{"compound": "V₃AlN", "space_group": "Cmcm, orthorhombic", "method": "HSE06", "calculated E_gap [eV]": 0.00}
{"compound": "BaAu₂Bi₄", "space_group": "Cmmm, orthorhombic", "method": "r²SCAN+D3(BJ)", "calculated E_gap [eV]": 0.00}